* non-crystalline In–Ga–Zn oxide with [In]:[Ga]:[Zn] = 1:1:2, O atom (neighbours Ga at 1.91 Å (which has 4 O), Ga at 1.98 Å (4 O), In at 2.19 Å (5 O), In at 2.26 Å (6 O); 2.0 Å from the defect) at an O vacancy (charge +2; the missing O was bonded to 1 In and 2 Ga; nearest metals Ga at 1.8 Å, In at 2.4 Å, Ga at 2.7 Å, Ga at 3.2 Å and In at 3.6 Å), 1 eV line broadening, absolute energy scale set by the measured peak of ZnO: r²SCAN with half a core hole (remark: not checked against measurements; a learned potential made the glass) maximum cross-section σ_max of the 1st of 4 O K-edge absorption peaks 1.50 Mb, σ_peak (O K-edge, 2nd of 4 peaks) 0.98 Mb, O K-edge XANES intensity at the top of peak 3 of 4 (as a cross section) 0.69 Mb, cross section at the 4th of 4 maxima in the O K-edge XANES 0.46 Mb
* amorphous InGaZnO4 (cooled at 270 K/ps), O atom (neighbours Ga at 1.83 Å (which has 4 O), Ga at 1.93 Å (5 O), Ga at 2.08 Å (5 O)), defect-free, quenched sample 5, 1 eV broadening, energy scale calibrated to ZnO's measured peak: r²SCAN with a full core hole (remark: not checked against measurements; a learned potential made the glass) maximum cross-section σ_max of the 1st of 3 O K-edge absorption peaks 0.99 Mb, σ_peak (O K-edge, 2nd of 3 peaks) 1.02 Mb, O K-edge XANES intensity at the top of peak 3 of 3 (as a cross section) 0.81 Mb
* a-In-Ga-O (cation ratio In:Ga = 2:1), O atom (neighbours Ga at 1.83 Å (which has 5 O), In at 2.03 Å (5 O), In at 2.14 Å (5 O)), pristine, quenched model 4, 1 eV broadening, energies calibrated against the measured ZnO peak: r²SCAN with half a core hole (remark: not checked against measurements; a learned potential made the glass) maximum cross-section σ_max of the 1st of 4 O K-edge absorption peaks 0.71 Mb, σ_peak (O K-edge, 2nd of 4 peaks) 1.13 Mb, O K-edge XANES intensity at the top of peak 3 of 4 (as a cross section) 0.96 Mb, cross section at the 4th of 4 maxima in the O K-edge XANES 0.40 Mb
* a-Ga-Zn-O (cation ratio Ga:Zn = 1:2), O atom (neighbours Zn at 1.82 Å (which has 3 O), Zn at 1.93 Å (4 O), Zn at 1.95 Å (5 O); 3.61 Å from the defect) at an O vacancy (charge +2; the missing O was bonded to 2 Ga and 2 Zn; nearest metals Zn at 2.1 Å, Ga at 2.5 Å, Ga at 2.6 Å, Ga at 2.6 Å and Zn at 2.7 Å), 1 eV line broadening, absolute energy scale set by the measured peak of ZnO: LAK with a full core hole on r²SCAN geometries (remark: not checked against measurements; a learned potential made the glass) maximum cross-section σ_max of the 1st of 3 O K-edge absorption peaks 0.88 Mb, σ_peak (O K-edge, 2nd of 3 peaks) 0.70 Mb, O K-edge XANES intensity at the top of peak 3 of 3 (as a cross section) 0.45 Mb
* amorphous In-Ga-Zn oxide (In:Ga:Zn = 1:4:1), O atom (of a hydroxyl; neighbours Ga at 1.91 Å (which has 4 O), Ga at 1.93 Å (5 O); H at 0.983 Å; 0.98 Å from the defect) at interstitial H (charge +1; as a hydroxyl; nearest metals Ga at 2.4 Å, Ga at 2.4 Å, Ga at 2.8 Å, Zn at 2.9 Å and Ga at 3.0 Å), 1 eV broadening, energy scale calibrated to ZnO's measured peak: LAK with a full core hole on r²SCAN geometries (remark: not checked against measurements; a learned potential made the glass) O K-edge XANES peak cross-section (only peak) 1.60 Mb
* a-Ga-Zn-O (cation ratio Ga:Zn = 1:1), O atom (neighbours Ga at 1.80 Å (which has 4 O), Ga at 1.88 Å (4 O), Zn at 1.95 Å (5 O)), pristine, quenched model 4, 1 eV broadening, energies calibrated against the measured ZnO peak: LAK with a full core hole on r²SCAN geometries (remark: not checked against measurements; a learned potential made the glass) maximum cross-section σ_max of the 1st of 4 O K-edge absorption peaks 1.16 Mb, σ_peak (O K-edge, 2nd of 4 peaks) 0.99 Mb, O K-edge XANES intensity at the top of peak 3 of 4 (as a cross section) 0.72 Mb, cross section at the 4th of 4 maxima in the O K-edge XANES 0.47 Mb
* amorphous In-Zn oxide (In:Zn = 1:3), O atom (neighbours Zn at 1.95 Å (which has 4 O), In at 2.09 Å (5 O), In at 2.16 Å (6 O), In at 2.32 Å (6 O)), defect-free, quenched sample 7, 1 eV broadening, energy scale calibrated to ZnO's measured peak: r²SCAN with a full core hole (remark: not checked against measurements; a learned potential made the glass) maximum cross-section σ_max of the 1st of 4 O K-edge absorption peaks 0.79 Mb, σ_peak (O K-edge, 2nd of 4 peaks) 0.78 Mb, O K-edge XANES intensity at the top of peak 3 of 4 (as a cross section) 0.74 Mb, cross section at the 4th of 4 maxima in the O K-edge XANES 0.84 Mb
* non-crystalline In–Ga–Zn oxide with [In]:[Ga]:[Zn] = 1:3:2, O atom (neighbours Ga at 1.84 Å (which has 4 O), Zn at 1.93 Å (4 O), In at 2.15 Å (5 O)), pristine, quenched model 6, 1 eV broadening, energies calibrated against the measured ZnO peak: LAK with a full core hole on r²SCAN geometries (remark: not checked against measurements; a learned potential made the glass) maximum cross-section σ_max of the 1st of 3 O K-edge absorption peaks 1.00 Mb, σ_peak (O K-edge, 2nd of 3 peaks) 0.58 Mb, O K-edge XANES intensity at the top of peak 3 of 3 (as a cross section) 0.38 Mb